{"compound": "cubic magnesium phosphide", "system": "substitutional As impurity at the P site (AsP) (site 2 of 2), 1 in 16", "method": "GGA-PBE", "lattice constant a [Å]": 12.08, "mean distance from the doped site to its 6 nearest neighbours [Å]": 2.651, "change in volume per atom [%]": 0.618}
{"compound": "MoSeTe", "space_group": "P-6m2", "system": "As substituting for Se, 25% As", "method": "MS2", "remark": "doubtful", "net spin moment of the cell [μB]": 0.255, "largest spin moment on one atom [μB]": 0.148}
{"compound": "rubidium trifluoromethoxide (RbCOF3)", "space_group": "P21/c", "system": "substitutional N impurity at the O site (NO), 1 in 4", "method": "r²SCAN", "remark": "doubtful", "largest spin moment on one atom [μB]": 0.369}
{"compound": "Sr3Ca3Nb2O8", "space_group": "Fmmm", "method": "GGA-PBE", "remark": "doubtful: it includes the strain energy of another functional's geometry", "formation energy [eV per atom]": -2.3}